Calculated properties

cubic Laves phase Ir2Th
functional: r²SCAN
shortest Ir–Ir distance: 2.71 Å
dNN(Th–Ir): 3.18 Å